[PET-MAD (a learned potential)] oxygen adsorbed on Al(111) strained by +7%: O chemisorption energy at 1/4 ML = -5.38 eV, adsorption energy of oxygen on increasing the coverage from 1/4 to 1/2 ML = -5.83 eV, incremental adsorption energy of O from 1/2 to 1 ML coverage = -6.42 eV, O–surface stretching frequency at 1/4 ML = 350 cm^-1
[a tunnelling model on HSE06+SOC] In for Si in plane 3 (site 2, with 4 Si as neighbours) at a contact of amorphous Ti0.50Si0.50 on Si, sample 1: log₁₀ of the contact resistance-area product in Ω·cm² = -8.78
[r²SCAN (VASP, relaxed, spin orbit: False)] In for Si in plane 4 (site 1, with 1 Ge and 3 Si as neighbours) at a contact of amorphous Ti0.50(Si,Ge)0.50 on Si0.5Ge0.5, sample 3: ΔE_seg (bulk reference) = 0.0268 eV, electron Schottky barrier shift Δφ_Bn = 0.526 eV, dopant-induced volume change ΔV = 4.69 Å³
[a tunnelling model on HSE06+SOC] substitutional Al on Ge site 3 of plane 3, with 3 Ge and 1 Si nearest neighbors, in sample 4 of an amorphous Ti0.33(Si,Ge)0.67 contact to Si0.5Ge0.5: log₁₀ of the contact resistance-area product in Ω·cm² = -9.18
[PET-MAD (a learned potential)] N hopping along Si⁰-Si²⁺-CH2(for O) at a Si(110)/SiO2 interface, model A (entry 70: Si-Si 2.40 Å, Si-O-Si 157°) at +4.4% strain: energy difference for the hop (final minus initial) = 0.432 eV, hopping barrier = 1.66 eV
[r²SCAN (PySCF)] H3Ge-OH bond activation by insertion of AlH: entrance-channel well depth = 64.14 kJ mol⁻¹, energy of the insertion transition state relative to the free reactants = -53.44 kJ mol⁻¹, E(products) − E(reactants) = -282.25 kJ mol⁻¹
[PET-MAD (a learned potential)] Si jump along O–Si(IV)–O around site 1 (117° and 130° Si–O–Si angles) in structural model B of a-SiO2: energy difference for the hop (final minus initial) = -0.0288 eV, hopping barrier = 0.615 eV
[PET-MAD (a learned potential, unrelaxed)] sulfur incorporated in the film on the germanium site surrounded by 1 titanium and 5 germanium atoms (site 1) in sample 2 of germanium contacted with amorphous Ti0.50Ge0.50: ΔE_seg (bulk reference) = -1.23 eV
[OrbMol (a learned potential, on PBE0 structures)] the insertion of CClBr into H3C-SiH3: energy of the insertion transition state relative to the free reactants = 50.41 kJ mol⁻¹, E(products) − E(reactants) = -292.78 kJ mol⁻¹, S–T gap of the attacking species = 76.16 kJ mol⁻¹
[r²SCAN (VASP, on a learned potential's structure, coarse mesh)] Σ5(210) GB in Mo with O substituted at the compressed site: segregation energy normalised per defect = -3.01 eV, grain boundary energy per unit area = 0.0484 J m-2
[PET-MAD (a learned potential)] (10-11) grain boundary in Ru with vacancies at both the loose site and the tight site: segregation energy normalised per defect = -2.26 eV, grain boundary energy per unit area = 0.4 J m-2, GB expansion e_GB = 0.0715 angstrom
[LDA (CP2K, unrelaxed, minimal basis)] Σ3 twist (110) grain boundary in Cu, second form, with S for its roomy atom: area-specific resistance = 0.6163 fΩ m²
[HSE06 (our DFT code, unrelaxed)] Sb_Si at the a-Ti0.50Si0.50/Si contact (plane 3, site 4, 4 Si neighbours, sample 14): ΔE_seg (bulk reference) = -0.618 eV, electron Schottky barrier shift Δφ_Bn = -0.415 eV
[PET-MAD (a learned potential)] (10-13) grain boundary in ruthenium doped interstitially with carbon at position 3: segregation energy normalised per defect = -0.182 eV, GB expansion e_GB = 0.348 angstrom
[PET-MAD (a learned potential)] O on the Nb(110)-supported W monolayer with an interlayer of Ti (slab strained by -2.5%): O chemisorption energy at 1/4 ML = -5.40 eV, adsorption energy of oxygen on increasing the coverage from 1/4 to 1/2 ML = -5.07 eV, incremental adsorption energy of O from 1/2 to 1 ML coverage = -4.21 eV, O–surface stretching frequency at 1/4 ML = 496 cm^-1
[PET-MAD (a learned potential)] (10-14) grain boundary in Ru with C in hole 1 and O in hole 2 and C for its tight atom: segregation energy normalised per defect = -1.11 eV, grain boundary energy per unit area = -0.368 J m-2, GB expansion e_GB = 0.826 angstrom
[the mean of r²SCAN and BEEF-vdW] O on Cu/Cu/Ni(111) (ε = +3%): O chemisorption energy at 1/4 ML = -1.60 eV, adsorption energy of oxygen on increasing the coverage from 1/4 to 1/2 ML = -0.218 eV, incremental adsorption energy of O from 1/2 to 1 ML coverage = 1.19 eV, layer inversion energy for the two outermost layers under adsorbed oxygen = 0.00 eV/atom
[BEEF-vdW (Quantum ESPRESSO)] oxygen adsorbed on a single atomic layer of rhenium on tungsten (110) subjected to -4.9% strain: O chemisorption energy at 1/4 ML = -3.12 eV, adsorption energy of oxygen on increasing the coverage from 1/4 to 1/2 ML = -2.90 eV, incremental adsorption energy of O from 1/2 to 1 ML coverage = -2.37 eV, change in surface work function upon adsorption of 1/4 ML = 0.31 eV, O–surface stretching frequency at 1/4 ML = 521 cm^-1
[a tunnelling model on r²SCAN (VASP, relaxed)] Ga-for-Si substitution in layer 2 of a-Ti0.50(Si,Ge)0.50/Si0.5Ge0.5 interface sample 3 (site 2, NN: 2 Ge + 2 Si): log₁₀ of the contact resistance-area product in Ω·cm² = -9.16
[PET-MAD (a learned potential)] O* on V(110): O chemisorption energy at 1/4 ML = -6.42 eV, adsorption energy of oxygen on increasing the coverage from 1/4 to 1/2 ML = -5.71 eV, incremental adsorption energy of O from 1/2 to 1 ML coverage = -4.74 eV, O–surface stretching frequency at 1/4 ML = 535 cm^-1
[r2SCAN meta-GGA] interstitial As in the amorphous film of an a-Ti0.50Si0.50/Si contact (site 3, 1 Ti and 6 Si neighbors, wide sample 2): dopant-induced volume change ΔV = 20.9 Å³, residual energy (dopant removed) = -0.00043 eV, absolute residual volume change after dopant removal = 0.063 Å³
[PET-MAD (a learned potential, grain ang: 12.5, relaxed ang: 9)] a Σ17(410) grain boundary in Cu with its roomy atom taken out and its tight atom taken out: segregation energy normalised per defect = -0.735 eV, GB expansion e_GB = 0.455 angstrom
[HSE06+SOC] substitutional B on Ge site 3 of plane 2, with 2 Ge and 2 Si nearest neighbors, in sample 1 of an amorphous Ti0.62(Si,Ge)0.38 contact to Si0.5Ge0.5: ΔE_seg (bulk reference) = 0.178 eV, electron Schottky barrier shift Δφ_Bn = 0.362 eV
[PET-MAD (a learned potential)] hydrogen migrating across the O–Si(IV)–O unit around site 16 at a thick interface between Si(001) and SiO2 (model D, 131° and 139° Si–O–Si bridges): energy difference for the hop (final minus initial) = 0.571 eV, hopping barrier = 1.01 eV